Computed values

monoclinic Co3NiSe8 (space group C2/m) was studied in HSE06, where its near-Fermi-level density of states (DOS, window half-width ≈ 0.4 eV) equals 0.323 states/eV per atom. Li substituting for Mg (next to 1 Au, 8 Mg and 3 Pt) in Mg7Pt2Au2 (space group Imm2) (4.76% Li) was studied in optB88-vdW, where its near-Fermi-level density of states (DOS, window half-width ≈ 0.4 eV) equals 0.321 states/eV per atom. Nb substituting for Mo (site 1 of 3) in HfMoN2 (space group P312) (1 in 9) was studied in r2SCAN, where its near-Fermi-level density of states (DOS, window half-width ≈ 0.4 eV) equals 0.306 states/eV per atom. Nb8Zr (space group C2/m) was studied in PBEsol, where its near-Fermi-level density of states (DOS, window half-width ≈ 0.4 eV) equals 1.396 states/eV per atom. Au substituting for Pt (9-fold site) in HfPtAl (space group P-62c) (1 in 12) was studied in r2SCAN, where its near-Fermi-level density of states (DOS, window half-width ≈ 0.4 eV) equals 0.340 states/eV per atom. An Au-on-Cu substitution in tetragonal LaCu2Sb2Se2O4 (space group I4/mmm) (1 in 8) was studied in r2SCAN+rVV10, where its near-Fermi-level density of states (DOS, window half-width ≈ 0.4 eV) equals 0.256 states/eV per atom. Sc3RhPt3 (space group R-3) was studied in OFR2, where its near-Fermi-level density of states (DOS, window half-width ≈ 0.4 eV) equals 0.482 states/eV per atom. A neutral V vacancy (site 2 of 3) in V3Rh5 (space group Amm2) (32-atom cell) was studied in HSE06 (remark: doubtful: the cells may be in different spin or electronic states, so their differences needn't come from the stated change), where its near-Fermi-level density of states (DOS, window half-width ≈ 0.4 eV) equals 0.477 states/eV per atom and its total spin moment ms of the cell equals 12.71 μB.